Calculated properties

A (11-20) slab of rhombohedral GaIn3Te4 (space group R-3m) (8.6-Å-thick slab) was studied in HSE (remark: doubtful: it includes the strain energy of another functional's geometry), where its surface formation energy equals 0.17 J/m².
Within MS1, a (11-20) slab of hexagonal RhLaP (space group P63/mmc) (4.1-Å-thick slab) (remark: doubtful: it includes the strain energy of another functional's geometry) is found to have a surface formation energy of 1.32 J/m².
Within GGA-PBEsol, a (101) slab of tetragonal Rh3Ti2Y (space group P4/mmm) (8.8-Å-thick slab) is found to have a surface formation energy of 2.17 J/m².
Within r²SCAN, the (001) surface of Ca3CrN3 (space group Cmcm) (5.0 Å film) is found to have a surface formation energy of 0.86 J/m².
A (100) slab of orthorhombic CrThS3 (space group Pnma) (3.5-Å-thick slab) was studied in HSE (remark: not the ground state; doubtful: it includes the strain energy of another functional's geometry), where its surface formation energy equals 0.33 J/m².
A (110) slab of tetragonal Pd5Fe3 (space group P4/mmm) (5.7-Å-thick slab) was studied in EAM (force field), where its surface formation energy equals 1.70 J/m².
Within r²SCAN, a (0001) slab of hexagonal lanthanum bromide (20.0-Å-thick slab) is found to have a surface formation energy of 0.33 J/m².
Within r²SCAN, a (10-10) slab of hexagonal Ni6Ge2Si (space group P-62m) (5.6-Å-thick slab) (remark: doubtful: it includes the strain energy of another functional's geometry) is found to have a surface formation energy of 1.85 J/m².
Within HSE, the (110) surface of MnP-type PdSi (space group Pnma) (8.7 Å film) (remark: doubtful: it includes the strain energy of another functional's geometry) is found to have a surface formation energy of 1.36 J/m².
Within BEEF-vdW, a (001) slab of orthorhombic NiCo5Mn6 (space group Immm) (12.0-Å-thick slab) (remark: doubtful: it includes the strain energy of another functional's geometry) is found to have a surface formation energy of 2.48 J/m².
A (11-20) slab of rhombohedral ZnMg4Se5 (space group R3m) (6.2-Å-thick slab) was studied in r²SCAN, where its surface formation energy equals 0.54 J/m².
The (110) surface of VAgAl2 (space group P4/mmm) (3.9 Å film) was studied in vdW-DF-C09 (remark: doubtful: it includes the strain energy of another functional's geometry), where its surface formation energy equals 1.78 J/m².
Within optB88-vdW, a (110) slab of orthorhombic Al2Fe3B2 (space group Cmmm) (14.2-Å-thick slab) (remark: doubtful: it includes the strain energy of another functional's geometry) is found to have a surface formation energy of 2.99 J/m².
Within GGA-PBEsol, the (110) surface of NaCdSbS3 (space group C2/c) (8.5 Å film) is found to have a surface formation energy of 0.36 J/m².
Within GGA-PBEsol, a (100) slab of orthorhombic Zn4Sr2Ba (space group Immm) (11.0-Å-thick slab) is found to have a surface formation energy of 0.61 J/m².
A (11-20) slab of trigonal Ga2Ir2LaSr (space group P-3m1) (4.3-Å-thick slab) was studied in HSEsol (remark: doubtful: it includes the strain energy of another functional's geometry), where its surface formation energy equals 1.02 J/m².